{"formula": "the gas-phase ligand exchange Pt(CH3)2(cod) + AlH3 → PtH(CH3)(cod) + AlH2(CH3)", "case": "cod: 1,5-cyclooctadiene", "xc": "ωB97X-D3(BJ)", "length of the newly formed Pt–H bond in the first product [Å]": 1.59, "Mayer bond order of the new Pt-H bond in the first product": 0.92, "Hirshfeld stockholder charge on the first product's platinum atom [e]": 0.27, "distance between the newly bonded Al and C atoms in the second product [Å]": 1.95, "Mayer bond order of the new Al-C bond in the second product": 1.07, "Hirshfeld charge at the Al center of the second product [e]": 0.52}